Calculated properties

rev-vdW-DF2 predicts that the Al(CH3)2ClF + RuF4 → Ru(CH3)F4 + Al(CH3)ClF reaction with all species adsorbed on Al-terminated RuAl(100) (remark: this method puts whole depositions too far uphill) has a reaction energy (each species adsorbed separately) of 0.17 eV.